DFT results

DFT-r2SCAN predicts that YAuGe in P63mc, #186 has a formation energy of -0.92 eV per atom.
DFT-r2SCAN gives Ir2TaGa in I4/mmm, #139 a bulk modulus of 278 GPa.
DFT-PBEsol gives Mg5Si3 in P63/m, #176 a net magnetic moment of 0.00 μB per atom.
DFT-r2SCAN predicts that Cu2MnTi3Se8 in R-3m, #166 has a formation energy of -1.01 eV per atom.
r²SCAN+rVV10 gives BiAsO4 in C2/c, #15 a depth of the self-trapped hole's level of 1.29 eV and a hole self-trapping energy of 0.39 eV.
DFT-r2SCAN gives LaZr2Si in P42/n, #86 a density of 6.11 g/cm³, an energy above competing phases of 224 meV/atom, a cohesive energy of 5.39 eV/atom and a states at Fermi level of 0.83 per eV per atom.
HSE06 with spin-orbit coupling gives AlSiTe3 in P-31m, #162 a calculated band gap of 1.46 eV.
DFT-r2SCAN predicts that LiSr2SiB3O9 in P63/m has a volume of 9.4 Å³ per atom.